- AlB2-type TiB₂ in P6/mmm: PBEsol theoretical density 4.593 g/cm^3, average nearest-neighbour interatomic distance 1.948 Å, lattice parameter a 3.018 Å, c-axis lattice parameter 3.185 Å, ⟨d⟩ from the Ti site to its 12 NNs 2.360 Å; vs lab value: density = 4520 kg/m³ (hexagonal), a = 3.032, c = 3.222 Å (hexagonal)